r2SCAN on r2SCAN+rVV10 geometries predicts that a surface Si atom (bonded to Si and 2 Ge, and to F of the adsorbate; 0.5 Å below the adsorbate-free surface's top heavy atom) beside reacted F2 (split into 2 × F (on Si)) on bare Si$_{0.5}$Ge$_{0.5}$(100) in the p(2×2) buckled-dimer reconstruction (coverage 0.82 per nm²) (remark: one random arrangement of the alloy; other products may be lower) has a ground-state partial charge on Si from Bader analysis of 0.95 e and a Bader charge of Si with the core hole (hole charge included) of 0.21 e.
r2SCAN on r2SCAN+rVV10 geometries gives a Si atom (in SiH3; bonded to 3 H, and to 2 La of the surface) of reacted Si2H6 (split into SiH3 (on O) and SiH3 (on La)) on clean (0001) surface of hexagonal La$_{2}$O$_{3}$ (coverage 0.83 per nm²) (remark: other products may be lower) a ground-state partial charge on Si from Bader analysis of 1.34 e.
r2SCAN on r2SCAN+rVV10 geometries gives a Si atom (in ClH2Si; bonded to 2 H and Cl, and to As of the surface) of reacted SiH2Cl2 (split into ClH2Si (on As) and Cl (on Ga)) on clean In$_{0.5}$Ga$_{0.5}$As(110) surface (coverage 0.69 per nm²) (remark: the alloy is an ordered stand-in; other products may be lower) a ground-state partial charge on Si from Bader analysis of 2.34 e, a Bader charge of Si with the core hole (hole charge included) of 1.24 e and a gain in QTAIM electron population of the adsorbate due to the core hole (exaggerates the charge transfer) of 0.94.
r2SCAN on r2SCAN+rVV10 geometries gives a Si atom (in C2H5OSi; bonded to O, and to 3 O of the surface) of the adsorbed product of the step O-H* + (O)2Si(OEt)2* → (O)3Si(OEt)* + EtOH (earlier: Si(OEt)4 binds at O-H and loses OEt as EtOH, then the grafted group loses OEt as EtOH to another O-H) on amorphous SiO$_{2}$ with a surface OH density of 4.1 nm⁻² (coverage 0.69 per nm²) (remark: one small patch, and a learned potential made the glass; the surface is metastable, as it has a lower form; the product may have lower forms) a ground-state partial charge on Si from Bader analysis of 3.21 e, a Bader charge of Si with the core hole (hole charge included) of 3.42 e and a gain in QTAIM electron population of the adsorbate due to the core hole (exaggerates the charge transfer) of 0.56.
r²SCAN predicts that the point defect Be$_{C}$ in 4H-silicon carbide (4H polytype, charge -2, on the C site with 4 Si at 1.89 Å) (remark: metastable, as the same atoms form a lower defect) has a mean Bader charge on 3 Si atoms at 1.9 Å from the defect centre of 1.44 e, a QTAIM charge of a single Si atom 2.0 Å away from the defect centre of 1.47 e, a QTAIM charge of a single Si atom 3.1 Å away from the defect centre of 2.71 e, a mean Bader charge on 9 C atoms at 3.1 Å from the defect centre of -2.75 e and a QTAIM charge of a single C atom 3.2 Å away from the defect centre of -2.74 e.
r2SCAN on r2SCAN+rVV10 geometries gives a surface Si atom (bonded to 3 Si, and to O of the adsorbate; 2.1 Å below the adsorbate-free surface's top heavy atom) beside reacted MoO2Cl2 (turned into BrCl2MoO2 (with Br from the slab, on Si)) on Br-terminated Si(100)-(2×1) (one Br per dimer atom) (coverage 0.85 per nm²) (remark: other products may be lower) a ground-state partial charge on Si from Bader analysis of 0.80 e and a Bader charge of Si with the core hole (hole charge included) of -0.22 e.
r2SCAN on r2SCAN+rVV10 geometries predicts that a Si atom (in C4H13N2Si; bonded to H and 2 N, and to O of the surface) of the adsorbed product of the step O-H* + SiH(NMe2)3 → O-SiH(NMe2)2* + HNMe2 on hydroxyl-terminated wurtzite ZnO(0001) with bridging OH at a surface density of 5.6 nm⁻² (coverage 0.92 per nm²) (remark: the slab has an unscreened polarization field; the product may have lower forms) has a ground-state partial charge on Si from Bader analysis of 3.00 e, a Bader charge of Si with the core hole (hole charge included) of 2.82 e and a gain in QTAIM electron population of the adsorbate due to the core hole (exaggerates the charge transfer) of 0.29.